First-principles data

Formula	Case	Method	Remark	Result
hydrogen-passivated silicon (111) surface outside the reaction site	reaction SiH3CH3(g) → SiH2CH3* + H* (dissociative adsorption) at two neighbouring top atoms (bare Si and bare Si), 1.15 nm² surface cell	transition-state theory on rev-vdW-DF2//r2SCAN+rVV10	r2SCAN+rVV10 missed its lab check on barriers	log10 k (s⁻¹) for barrier crossing from the adsorbed state, 800 °C 11.3; log10 k (s⁻¹) for barrier crossing from the adsorbed state, 1000 °C 11.3
OH-terminated α-cristobalite SiO2(101), 4.9 single SiOH/nm²	reaction O-H* + SiH(NMe2)3 → O-Si(NMe2)3* + H2 (first ligand exchange), 1.63 nm² surface cell	transition-state theory on ωB97M-V//r2SCAN+rVV10 with a CCSD(T) cluster correction	r2SCAN+rVV10 missed its lab check on barriers	log10 k (s⁻¹) for barrier crossing from the adsorbed state, 100 °C -12.9; log10 k (s⁻¹) for barrier crossing from the adsorbed state, 200 °C -7.4; log10 k (s⁻¹) for barrier crossing from the adsorbed state, 300 °C -3.8; log10 k (s⁻¹) for barrier crossing from the adsorbed state, 400 °C -1.3